Simulation summary

At the DFT-PBEsol level, the anatase polymorph of TiO2 with 3 V and 1 Li incorporated substitutionally at Ti sites for every 16 formula units (most stable configuration found, fully relaxed cell, P1 symmetry, ideal anatase axes with a ≤ b) (remark: the same calculation in PBEsol on the r2SCAN+rVV10 structure missed its lab check) shows an optical permittivity along a of 6.75, an optical permittivity along b of 6.58 and an optical permittivity along c of 6.24.

According to DFT-PBEsol, BaTiO3 (perovskite, 8 f.u.) with Sc-for-Ti substitution (×1) and interstitial H (×1) (stress-free P1 cell, most stable ordering found, pseudocubic frame with a ≤ b ≤ c) (remark: the same calculation in PBEsol on the r2SCAN+rVV10 structure missed its lab check) has an optical permittivity along a of 5.79, an optical permittivity along b of 5.60 and an optical permittivity along c of 5.49.

According to DFT (LDA), (Y, Sb) co-doped rutile TiO2 with 1 Y and 1 Sb on Ti sites in 16 formula units (most stable configuration found, cell and ions fully relaxed, Cm symmetry, ideal rutile axes (a ≤ b)) (remark: the same calculation in PBEsol on the r2SCAN+rVV10 structure missed its lab check; the rutile cell can't hold a distortion that may lower it) has an optical permittivity along a of 6.82, an optical permittivity along b of 6.82 and an optical permittivity along c of 8.02.

According to DFT-PBEsol, MgO:Cd (rock salt, 4 Cd_Mg in 16 f.u.) (P1, one SQS, σ_ij = 0, pseudocubic frame with a ≤ b ≤ c) (remark: the same calculation in PBEsol on the r2SCAN+rVV10 structure missed its lab check) has an optical permittivity along a of 3.86, an optical permittivity along b of 3.86 and an optical permittivity along c of 3.97.

According to DFT (LDA), layered perovskite Sr4Ti3O10 (Ruddlesden-Popper type) with Pb occupying 2 of the Sr sites in every 2 formula units (lowest-energy ordering found, relaxed to zero stress, SG P-1, in-plane axes of the ideal Ruddlesden-Popper cell labeled a ≤ b) (remark: the same calculation in PBEsol on the r2SCAN+rVV10 structure missed its lab check) has an optical permittivity along a of 6.45, an optical permittivity along b of 6.33 and an optical permittivity along c of 6.22.

At the PBEsol on r2SCAN+rVV10 geometries level, (Dy, H) co-doped anatase TiO2 (1 Dy_Ti + 1 H_i in 16 f.u.) (most stable configuration found, fully relaxed, Pm symmetry, ideal anatase axes, a ≤ b) (remark: this method missed its lab check) shows an optical permittivity along a of 6.39, an optical permittivity along b of 6.50 and an optical permittivity along c of 5.95.

According to DFT (LDA), rock-salt MgO with 4 B for Mg and 2 Mg vacancies in 16 formula units (lowest arrangement found, stress-free, space group Cm, pseudocubic axes a ≤ b ≤ c) (remark: the same calculation in PBEsol on the r2SCAN+rVV10 structure missed its lab check; the rock-salt cell is partly reconstructed) has an optical permittivity along a of 2.82, an optical permittivity along b of 2.82 and an optical permittivity along c of 2.85.

According to PBEsol on r2SCAN+rVV10 geometries, a (001)-oriented SrTiO3/SrZrO3 perovskite superlattice (2/2 superlattice, fully relaxed, space group Pmc2₁, pseudocubic axes with a ≤ b) (remark: this method missed its lab check) has an optical permittivity along a of 5.04, an optical permittivity along b of 5.04 and an optical permittivity along c of 5.21.

According to DFT-PBEsol, perovskite BaTiO3 with 2 Pb for Ba in 8 formula units (one quasi-random cell, stress-free, space group Cm, pseudocubic axes a ≤ b ≤ c) (remark: the same calculation in PBEsol on the r2SCAN+rVV10 structure missed its lab check) has an optical permittivity along a of 6.49, an optical permittivity along b of 6.49 and an optical permittivity along c of 6.07.

According to PBEsol on r2SCAN+rVV10 geometries, a (111)-oriented SrZrO3/BaZrO3 perovskite superlattice (cation planes per layer: 3 and 1 alternating, stress: 0, space group: P21, axes: pseudocubic, a ≤ b ≤ c) (remark: this method missed its lab check) has an optical permittivity along a of 4.73, an optical permittivity along b of 4.75 and an optical permittivity along c of 4.75.

According to PBEsol on r2SCAN+rVV10 geometries, PbTiO3 perovskite ((111) orientation, film under 0% biaxial strain, in Cm, with pseudocubic a ≤ b ≤ c) (remark: this method missed its lab check) has an optical permittivity along a of 7.55, an optical permittivity along b of 7.55 and an optical permittivity along c of 7.10.

At the DFT-PBEsol level, perovskite-type BaTiO3 containing 1 K on Ba sites and 1 Nb on Ti sites per 8 formula units (one fully relaxed SQS supercell, Cm symmetry, a_pc ≤ b_pc ≤ c_pc) (remark: the same calculation in PBEsol on the r2SCAN+rVV10 structure missed its lab check) shows an optical permittivity along a of 5.95, an optical permittivity along b of 5.95 and an optical permittivity along c of 5.90.

At the DFT (LDA) level, a (100) superlattice of anatase TiO2 and SnO2 (3 and 1 cation planes in turn, stress-free, space group Pmma, the ideal anatase cell's axes) (remark: the same calculation in PBEsol on the r2SCAN+rVV10 structure missed its lab check) shows an optical permittivity along a of 6.07, an optical permittivity along b of 5.79 and an optical permittivity along c of 5.60.

According to DFT-PBEsol, a (110)-oriented SrTiO3/CaTiO3 perovskite superlattice (2/2 cation-plane stacking, stress-free, P-1, pseudocubic a ≤ b) (remark: the same calculation in PBEsol on the r2SCAN+rVV10 structure missed its lab check) has an optical permittivity along a of 6.26, an optical permittivity along b of 6.26 and an optical permittivity along c of 6.15.

At the DFT (LDA) level, the 8-formula-unit BaTiO3 perovskite supercell with 2 Nd substituted for Ba and 2 Al for Ti (one fully relaxed SQS supercell, Cm symmetry, a_pc ≤ b_pc ≤ c_pc) (remark: the same calculation in PBEsol on the r2SCAN+rVV10 structure missed its lab check) shows an optical permittivity along a of 6.03, an optical permittivity along b of 5.91 and an optical permittivity along c of 5.91.

According to PBEsol on r2SCAN+rVV10 geometries, a (111)-oriented SrZrO3/BaZrO3 perovskite superlattice (P-1 structure, 2/2 cation layers per period, no external stress, a ≤ b ≤ c in pseudocubic notation) (remark: this method missed its lab check) has an optical permittivity along a of 4.80, an optical permittivity along b of 4.82 and an optical permittivity along c of 4.82.